Calculated properties

We ran r²SCAN+rVV10 on a neutral As atom on Si's site in clean Si(001)-2×1, strained by −1.5% in its plane (lateral cell size 2.29 nm²) (remark: a carrier lies partly on the slab's underside) and found that its Hirshfeld charge of the As atom (in the sixth atomic layer) is 0.04 e and its Hirshfeld charge of the As atom (in the ninth atomic layer) is 0.04 e.